According to B3LYP-D4/C-PCM, the first intermediate in the aqueous cleavage of the B-N bond of B(OH)2-NHSiH3 (a cluster model of SiBN) by acid hydrolysis with H3O⁺ (3 further explicit waters, etchant at 1 mol/L, associative path; at this point: adduct) has an interatomic distance r(B-N) for the bond to the departing group of 1.625 Å. According to ωB97X-D3(BJ), the transition state of the gas-phase ligand exchange Hf(N(CH3)2)4 + BH3 → HfH(N(CH3)2)3 + BH2N(CH3)2 (singlet path, step 2 of 2) has a d(B–N) for the bond formed by the reaction of 1.50 Å and a MBO(B–N) for the bond formed during the reaction of 1.01.